First-principles data

At the r2SCAN+rVV10 level, Ba<sub>3</sub>Pt<sub>2</sub>Bi<sub>7</sub>(100) (P2/m) shows a workfunction of 3.74 eV.
At the r2SCAN meta-GGA level, Heusler Co<sub>2</sub>TaGa(110) shows a workfunction of 4.60 eV.